Computed values

## PdRhSrP2 in I-4m2, no. 119
PBEsol results
V/N: 16.6 Å³ per atom

## Ga2In3ZnRh8Ti2 in I4/mmm, no. 139
PET-MAD-S 1.6 (machine-learned potential) results
V/N: 14.9 Å³ per atom

## K2CdCl2Br2 in I4/mmm
PET-OMAD-S+D3(BJ) (machine-learned potential) results
V/N: 29.6 Å³ per atom

## BiF2Cl in Cmcm, no. 63
PET-MAD-S 1.6 (machine-learned potential) results
V/N: 17.3 Å³ per atom

## Ga2Fe3 in R-3m, no. 166
MACE-MPA-0 (machine-learned potential) results
V/N: 14.1 Å³ per atom

## NiPd6Co2 in Fmmm, no. 69
SevenNet-l3i5 (machine-learned potential) results
V/N: 13.8 Å³ per atom

## CaGe2As2 in R-3m
rVV10 results
V/N: 23.9 Å³ per atom

## Pt2NiCo21 in Immm, no. 71
EAM (force field) results
V/N: 11.4 Å³ per atom